Computed values

formula, case, method, remark, Bader charge of the Al atom [e], total Bader charge of the ligands [e], outward displacement of the Al atom [Å], length of the Al atom's shortest bond to the surface [Å], number of the Al atom's remaining bonds to the surface
glassy AlF3, "top Al atom (originally bonded to 5 F) carrying 2 C2H5 (the surface has 2 F fewer), cell area 1.39 nm²", r²SCAN+rVV10, a state may be metastable; one site of one small amorphous model, 2.46, -1.48, 0.23, 1.79, 2
amorphous Al2O3 film surface carrying 7.2 fluorine atoms per nm², "top Al atom (originally bonded to 2 O and 2 F) carrying 1 py (py = pyridine), cell area 1.11 nm²", r²SCAN+rVV10, "one patch of a glass that a learned potential made; the surface is metastable, as it has a lower form", 2.59, 0.07, -0.49, 1.80, 4